Computed values

crystal, space group, case, theory, remark, result
ScAl, "Pm-3m, No. 221", "tungsten diffusion by exchange with a vacancy, initial configuration W on Sc site plus V(Sc), ground-state pair has W shifted to the Al site", optB86b-vdW on r²SCAN geometries, not checked against measurements; activation energies built on it missed their lab check, migration barrier (in all three dimensions) 2.01 eV; top of the highest hop in which the guest moves (above the lowest guest-vacancy pair) 2.01 eV
RuTi, "Pm-3m, No. 221", "silicon diffusion by exchange with a vacancy, substituting for Ti, as a complex with a vacant Ti site", r2SCAN meta-GGA, not checked against measurements; an upper bound; activation energies built on it missed their lab check, migration barrier (in all three dimensions) 2.71 eV; top of the highest hop in which the guest moves (above the lowest guest-vacancy pair) 1.83 eV
Cu, "Fm-3m, No. 225", "yttrium diffusion by exchange with a vacancy, substituting for Cu, as a complex with a vacant Cu site", RPBE on r²SCAN geometries, not checked against measurements, migration barrier (in all three dimensions) 0.69 eV; solute-vacancy binding energy (positive if they attract) 0.58 eV
HfC, "Fm-3m, No. 225", "iron diffusion by exchange with a vacancy, substituting for Hf, as a complex with a vacant Hf site", r2SCAN meta-GGA, not checked against measurements; a lower path may be missing; activation energies built on it missed their lab check, migration barrier (in all three dimensions) 4.64 eV; top of the highest hop in which the guest moves (above the lowest guest-vacancy pair) 4.11 eV
diffusion of the pair of substitutional C and a vacancy on Si sites along the (211) twin boundary in C11b WSi2, -, -, RPBE, not checked against measurements, migration barrier (along [1-20]) 1.48 eV; migration barrier (along [21-5]) 1.48 eV; migration barrier in the easiest direction minus the bulk's -0.31 eV
diffusion of the interstitial B along the coincidence interface of NiAl(110) with O-terminated α-quartz SiO2(0001), -, "matched at 15:8 surface cells, rotated by 30°, SiO2 strained by 2.9% and 0.8%", DFT (PBEsol), the same calculation in r2SCAN missed its lab check; an idealized interface; a path might leave an antisite behind; some host atoms leave their sites in the lowest form, "migration barrier (along [001]) 1.77 eV; migration barrier (along [1-10]) 1.79 eV; migration barrier in the easiest direction minus the bulk's 1.61 eV; migration barrier in the easiest direction minus the bulk's, plus the segregation energy -1.61 eV"
Ti3SiC2, "P63/mmc, No. 194", "yttrium diffusion by exchange with a vacancy, substituting for Si, as a complex with a vacant Si site", r2SCAN meta-GGA, not checked against measurements; activation energies built on it missed their lab check, migration barrier (within the (001) plane) 1.00 eV; top of the highest hop in which the guest moves (above the lowest guest-vacancy pair) 1.00 eV
OsAl, "Pm-3m, No. 221", "tungsten diffusion by exchange with a vacancy, initial configuration W on Os site plus V(Os), ground-state pair has W shifted to the Al site", optB86b-vdW on r²SCAN geometries, not checked against measurements; an upper bound; activation energies built on it missed their lab check, migration barrier (in all three dimensions) 3.35 eV; top of the highest hop in which the guest moves (above the lowest guest-vacancy pair) 2.33 eV